Simulation summary

With LDA on PBEsol geometries, we obtain for randomly placed Al vacancies in Al1 Co1 (#221) (defect site fraction 11.8/100 overall, 24% on Al sites, spin-polarized with FM initial guess) (remark: not fully relaxed) an average local moment magnitude of 0.15 Bohr magnetons and a maximum absolute atomic magnetic moment of 1.51 Bohr magnetons.
Calculations on antisite disorder in Co2 Si1 (#62) (chemical long-range order 0.91 (1 ordered, 0 random), spin-polarized from a ferromagnetic start) with LDA on PBEsol geometries (remark: any ferromagnetism of this host is weak, and may not be real) yield an average local moment magnitude of 0.21 Bohr magnetons and a maximum absolute atomic magnetic moment of 1.63 Bohr magnetons.